First-principles data

| formula | symmetry | case | method | remark | result | measured |
|---|---|---|---|---|---|---|
| amorphous indium gallium zinc oxide with an atomic ratio of In:Ga:Zn = 4:2:3 | - | O atom (bonded to 2 In, 1 Ga and 1 Zn at 1.96 to 2.32 Å), defect-free, quenched sample 5 | HSE06 on r2SCAN geometries | such values missed their lab check; a learned potential made the glass | ¹⁷O quadrupolar coupling constant C_Q 3.10 MHz | - |
| Er-doped wurtzite GaN with Er on 50% of cation sites | - | stress-free, one quasi-random Ga24Er24N48 cell, lowest unconstrained path found for polarization reversal in 48 formula units | DFT-PBEsol | not checked against measurements; the saddle is unconfirmed | ferroelectric switching barrier 45.8 meV per formula unit | - |
| polar o-ZrO2 with 3.12% of the cations replaced by Mg and 1.56% of the O sites left vacant as compensation | - | (111) film at -2% biaxial strain, one quasi-random Zr31MgO63 cell | r2SCAN+rVV10 | - | mean net Bader charge of Mg 1.77 e; mean net Bader charge of Zr 2.68 e; mean net Bader charge of O -1.35 e | - |
| reaction Mo((CH3)3CN)2(N(CH3)2)2(NH3)* → Mo((CH3)3CN)2(HN(CH3)2)(N(CH3)2)(NH2)* on Mo/N-terminated β-Mo2N(001) | - | - | r2SCAN+rVV10//rev-vdW-DF2 | the same calculation in rev-vdW-DF2 missed its lab check; the program warned about an electronic state; only an estimate, as no saddle converged; further bonds break past the saddle | forward activation barrier from the adsorbed reactant 1.16 eV | - |
| clean monoclinic WO3(001) | - | ordered monolayer of the thiol C12H10S (R-SH → RS* + H*, R = biphenyl-4-yl, H* on a surface anion), 1.84 molecules per nm², 1 per cell | rev-vdW-DF2 | not checked against measurements; protons moved, so the layer isn't quite the equation's product | SAM formation energy per molecule vs the unfunctionalized surface and gas-phase precursor (negative if exothermic) -1.29 eV; energy change per unit area on reaction of the gas with the uncoated surface (negative if energy is released) -2.4 eV/nm² | - |
| amorphous indium gallium zinc oxide with an atomic ratio of In:Ga:Zn = 4:1:1 | - | In atom (with a share of the trapped electrons; neighbours O at 2.09, 2.18, 2.25 and 2.35 Å; nearest metal In at 2.94 Å; 1.82 Å from the defect) at an O vacancy (charge 0; the missing O was bonded to 2 In and 1 Ga; nearest metals In at 1.6 Å, In at 1.8 Å, Ga at 2.8 Å, In at 3.2 Å and In at 3.9 Å) | HSE06 ΔSCF on r2SCAN geometries | not checked against measurements; a learned potential made the glass; includes a lasting rearrangement of the glass | In 3d core-level shift (CLS) from the mean In binding energy in the pristine film -0.64 eV | - |
| clean cobalt (0001) surface | - | (cyclopentadienyl)tris(dimethylamido)hafnium adsorbed, 0.84 nm² cell | optB88-vdW//r2SCAN+rVV10 | not checked against measurements; crowded by its periodic images | ΔE_ads for the molecularly adsorbed state (negative = stable) -1.64 eV | - |
| amorphous InGaZnO4 of low density (5.53 g/cm³) | - | Zn atom (bonded to 4 O; 3.50 Å from the defect) at interstitial H (charge -1; as H on metal; nearest metals Ga at 1.6 Å, Zn at 2.0 Å, Ga at 2.6 Å, Zn at 3.1 Å and In at 3.2 Å) | LAK on r2SCAN geometries | such values missed their lab check; a learned potential made the glass; usually not the lowest form at this charge | electric quadrupole interaction constant C_Q(⁶⁷Zn) 26.9 MHz | - |
| MoOCl4(ads) → MoCl4(ads) + O(ads) on Si-terminated Mo3Si(110) | - | - | harmonic transition-state theory on RPBE//rev-vdW-DF2 | - | log10(kf/s⁻¹) at 200 °C 8.3; log10(kf/s⁻¹) at 300 °C 9.2; log10(kf/s⁻¹) at 400 °C 9.7; log10 kb (s⁻¹ per site, unit coverages) at 300 °C 8.3; log10 γ at 300 °C, γ = reaction probability per gas-surface collision 0.0 | - |
| SiSiSi* dissociation to Si2* + Si* at the (0001) surface of ruthenium | - | - | harmonic transition-state theory on rev-vdW-DF2 | this method missed its lab check on barriers; an adsorbate's atoms are at most weakly bonded to each other | log10(kf/s⁻¹) at 200 °C 10.4; log10(kf/s⁻¹) at 300 °C 10.8; log10(kf/s⁻¹) at 400 °C 11.0; log10 kb (s⁻¹ per site, unit coverages) at 300 °C 10.6 | - |
| Sc-doped wurtzite AlN with Sc on 50% of cation sites | - | (0001) film at -1% biaxial strain, one quasi-random Al24Sc24N48 cell | DFT-r2SCAN | not checked against measurements | a 3.343 Å; c-axis length 4.979 Å | - |
| gas-phase protolysis Pt(acac)2 + CH3OH → Pt(CH3O)(acac) + Hacac | - | Hacac: acetylacetone (enol), acac: acetylacetonate | PBE0-D3(BJ)//ωB97X-D3(BJ) | the same calculation in ωB97M-V missed its lab check on transition metals' reaction enthalpies | H(products) − H(reactants) at 298 K 195.9 kJ mol⁻¹ | - |
| amorphous In-Ga-Zn oxide (In:Ga:Zn = 2:1:1) | - | O atom (neighbours In at 2.08 Å (which has 6 O), In at 2.15 Å (4 O), In at 2.15 Å (5 O), In at 2.57 Å (5 O); 3.49 Å from the defect) at an O vacancy (charge 0; the missing O was bonded to 4 In; nearest metals In at 1.9 Å, In at 2.2 Å, In at 2.6 Å, In at 2.7 Å and Zn at 3.2 Å), 1 eV broadening, energy scale calibrated to ZnO's measured peak | r2SCAN with half a core hole | not checked against measurements; a learned potential made the glass | σ_peak (O K-edge absorption, 1st of 2 peaks) 1.19 Mb; maximum cross-section σ_max of O K-edge absorption peak 2 of 2 0.67 Mb | - |
| gaseous TiCl(OH)2 | - | name: chlorodihydroxotitanium | PBE0-D3(BJ)//ωB97X-D3(BJ) | not checked against measurements; a ground state's spin is unsure | EA (adiabatic) 0.66 eV; vertical detachment energy of the anion 1.25 eV | - |
| monoclinic HfO2 | - | C–H complex (C(O)–H(i)), in its lowest form at each charge | DFT-HSE06 | not checked against measurements | lowest eigenvalue of the elastic dipole tensor in charge state -1, with the Fermi level at the VBM (positive for lattice expansion) 4.8 eV; middle eigenvalue of the elastic dipole tensor, charge state -1, EF at the valence band maximum (positive for lattice expansion) 7.4 eV; maximum eigenvalue of the elastic dipole tensor Pij for q = -1 and EF = E_VBM (positive = expansive) 11.7 eV | - |
| amorphous SiO2 with 4.1 OH per nm² | - | reaction O-H* + Hf(OtBu)4 → O-Hf(OtBu)3* + tBuOH (Hf(OtBu)4 = tetrakis(tert-butoxo)hafnium) at a full inhibitor layer of acetic acid (bound by AcOH + OH* → C2H3O2* + H2O; 3.4 per nm²), less one molecule per cell,, 1.45 nm² cell | ωB97M-V//r2SCAN+rVV10 | not checked against measurements; one patch of a glass that a learned potential made; the slab has a lower form | reaction energy from the separated reactants to the adsorbed products -1.65 eV | - |
| OH-terminated 4H-SiC(0001) (one OH per surface Si atom) | - | reaction OH* + aniline → NHPh* + H2O, 0.98 nm² cell, gas at 10 Pa | transition-state theory on HSE06-D3(BJ)//r2SCAN+rVV10 | not checked against measurements; on the hexagonally stacked one of this polytype's two terraces; with estimated vibrations | Arrhenius activation energy for product desorption into the gas phase at 250 °C 0.44 eV; log10 k in s⁻¹ for the product desorption step at 250 °C 12.2 | - |
| single P atom on a freestanding h-BN monolayer with one N vacancy | - | the relaxed defect's two sides differ, and one is called the upper | HSE06-D3(BJ) on r2SCAN+rVV10 geometries | r2SCAN+rVV10 missed the one such barrier measured; only between two bound sites, not for getting free; leaving the opening costs more; partly strain, at r2SCAN+rVV10's lattice constant | barrier to pass through the sheet from where it lands (from above) 2.18 eV; barrier to pass through the sheet from where it lands (from below) 2.18 eV | - |
| gas-phase reaction WEt6 + NH3 → WEt5(NH2) + C2H6 | - | - | transition-state theory on ωB97M(2)//PBE0-D3(BJ) | not checked against measurements; the barrier from the reactants' complex may be much higher | base-10 logarithm of the per-molecule reaction rate in s⁻¹ at 200 °C and p(co-reactant) = 100 Pa -6.4; base-10 logarithm of the per-molecule reaction rate in s⁻¹ at 300 °C and p(co-reactant) = 100 Pa -4.9; base-10 logarithm of the per-molecule reaction rate in s⁻¹ at 400 °C and p(co-reactant) = 100 Pa -3.7 | - |
| the gas-phase dissociative electron attachment e⁻ + Sb(NH2)3 → Sb(NH2)2 + NH2⁻ | - | - | ωB97M-V//ωB97X-D3(BJ) | not checked against measurements | 0 K thermochemical limit for the reaction 2.24 eV | - |
| W (2 1 0) | Im-3m | unreconstructed, vicinal to (110) | r2SCAN+rVV10 on rescaled PBEsol geometries | not checked against measurements | surface energy per unit area 4.40 J/m^2 | W (Im-3m): mean surface energy = 2.9 J/m² |
| monoclinic ZrO2 | P21/c | Cr at the Zr position (CrZr), net spin 3 μB at charge -1 and 4 μB at charge -2 | DD-r2SCAN | the host also self-traps holes; such values missed their lab check | Eem for hole capture at q = -2 (vertical, if radiative) 2.65 eV | - |
| decomposition Ir(CH2CHCH2)3* → Ir(CH2CHCH2)2(CH2CCH2)* + H* over Si-terminated IrSi(011), indexed with b < a < c | - | - | RPBE//rev-vdW-DF2 | this method puts whole depositions too far uphill | reaction energy with each species adsorbed separately -0.49 eV | - |
| TaB | Cmcm | - | LAK | not checked against measurements | ballistic conductance per unit area across the (111) plane 0.490 ×10¹⁵ S/m²; ballistic conductance per area, mean over all planes 0.510 ×10¹⁵ S/m² | - |